Simulation summary

r²SCAN+rVV10 shifted to the HSE06 gap gives C₁₅H₁₂N₄S (P1̄) a n(0) of 1.83, an optical dielectric constant of 3.33, a 589 nm refractive index of 1.89, a birefringence Δn at long wavelengths of 0.450, an optical anisotropy Δn (589 nm) of 0.540 and an Abbe number of 16.

r²SCAN+rVV10 shifted to the HSE06 gap gives NaAg₅Cl₁₂ (sodium silver chloride) (P1̄) a n(0) of 3.00, an optical dielectric constant of 9.02, a 589 nm refractive index of 2.42, a birefringence Δn at long wavelengths of 1.740, an optical anisotropy Δn (589 nm) of 0.861 and a direct absorption edge (α = 1 μm⁻¹) of 0.67 eV.

r²SCAN+rVV10 shifted to the HSE06 gap gives C₁₀H₂₀CuN₂O₄ (P1) a n(0) of 1.61, an optical dielectric constant of 2.58, a 589 nm refractive index of 1.62, a birefringence Δn at long wavelengths of 0.140, an optical anisotropy Δn (589 nm) of 0.151 and an Abbe number of 61.

r²SCAN shifted to the HSE06 gap predicts that HfNa₂O₈P₂ (P3̄) has a n(0) of 1.60, an optical dielectric constant of 2.55, a 589 nm refractive index of 1.61, a birefringence Δn at long wavelengths of 0.007, an optical anisotropy Δn (589 nm) of 0.007 and an Abbe number of 59.

r²SCAN shifted to the HSE06 gap predicts that LaO₆RhSb (P312) has a n(0) of 2.24, an optical dielectric constant of 5.00, a 589 nm refractive index of 2.62, a birefringence Δn at long wavelengths of 0.232, an optical anisotropy Δn (589 nm) of 0.897 and a direct absorption edge (α = 1 μm⁻¹) of 1.81 eV.

r²SCAN+rVV10 shifted to the HSE06 gap predicts that AgAlCl₄ (silver aluminum chloride) (I4̄) has a n(0) of 1.70, an optical dielectric constant of 2.89, a 589 nm refractive index of 1.72, a birefringence Δn at long wavelengths of 0.007, an optical anisotropy Δn (589 nm) of 0.007 and an Abbe number of 45.

r²SCAN+U shifted to the HSE06 gap predicts that Y₂CrO₅ (yttrium chromium oxide) (Pnma) has a n(0) of 2.01, an optical dielectric constant of 4.04, a 589 nm refractive index of 2.06, a birefringence Δn at long wavelengths of 0.017, an optical anisotropy Δn (589 nm) of 0.018 and an Abbe number of 27.

r²SCAN shifted to the HSE06 gap gives Ti2Pt2GaSb (I-42d) a n(0) of 4.05, an optical dielectric constant of 16.4, a 589 nm refractive index of 5.63, a birefringence Δn at long wavelengths of 0.002, an optical anisotropy Δn (589 nm) of 0.134 and a direct absorption edge (α = 1 μm⁻¹) of 1.78 eV.